HSE12s gives ordered Pd2AgZn0.5Hg0.5 [P4/mmm] (1/1 SL) (remark: doubtful: it relaxed to a cell whose proportions differ from the given one's by over 8%) a calculated band gap of 0.0 eV. OFR2 gives Pt2Ir2PdV [Cm] (2/2 SL) a calculated band gap of 0.0 eV. hybrid DFT (HSE06) predicts that U2SOTe2 [P21/m] (2/2 SL) has a calculated band gap of 0.2 eV. mBJ gives perovskite-type NbRbO3 [Amm2] a calculated band gap of 3.4 eV. rev-vdW-DF2 gives MoSnTa2S6Se2 [Pm] (2/2 SL) a calculated band gap of 0.0 eV. When NbSe2 (trigonal prismatic polymorph) is measured, the band gap is 0 eV (a metal, no gap). rSCAN gives 3R-NbSe2 [R3m] a calculated band gap of 0.0 eV. hybrid DFT (HSE06) predicts that Pt3Ni3Ti4 [Amm2] (1/1 SL) has a calculated band gap of 0.0 eV. In experiments on AlV2C (P63/mmc), the band gap is 0 eV (MAX phase, a metal, no gap). PBEsol+DMFT gives AlV2C MAX phase [P63/mmc] a calculated band gap of 0.0 eV.